α-cristobalite SiO₂(101) with a single-silanol density of 4.9 nm⁻², band of the Si-C stretch of CH3 bonded to Si (mixed with the skeletal bend at Si bonded to C, two N and O; one mode per cell) at the reacting site after the step O-H* + SiMe2(NMe2)2 → O-SiMe(NMe2)2* + CH4, in-plane cell area of 1.6 nm² | rev-vdW-DF2 (remark: such values missed their lab check in r2SCAN+rVV10; the product may have lower forms) | harmonic wavenumber: 748 cm-1
β-Si₃N₄(0001) with 6.0 NH₂/nm² and 6.0 NH/nm², band of the symmetric N-H stretch of hydrogen-bonded NH2 bonded to Si (one mode per cell) at the reacting site after the step Mo(CO)6 → Mo(CO)5* + CO, in-plane cell area of 1.5 nm² | PBEsol (remark: such values missed their lab check in r2SCAN+rVV10; the product may have lower forms) | harmonic wavenumber: 3364 cm-1
Si(110) with a full monolayer of H in on-top sites, band of the Si-H stretch of SiH bonded to three Si (12 modes per cell), in-plane cell area of 1.3 nm² | r2SCAN+rVV10 | harmonic wavenumber (intensity-weighted mean): 2140 cm-1 | anharmonic wavenumber (Morse estimate): 2060 cm-1 | harmonic wavenumber with D in place of H: 1539 cm-1
surface-hydroxylated α-Al₂O₃(0001) with bridge-bonded OH at an areal density of 15.3 nm⁻², band of the umbrella of CH3 bonded to N (2 modes per cell) at the reacting site after the step O-H* + SiMe2(NMe2)2 → O-SiMe2(NMe2)* + HNMe2, in-plane cell area of 1.4 nm² | PBEsol (remark: such values missed their lab check in r2SCAN+rVV10; the product may have lower forms) | harmonic wavenumber (intensity-weighted mean): 1370 cm-1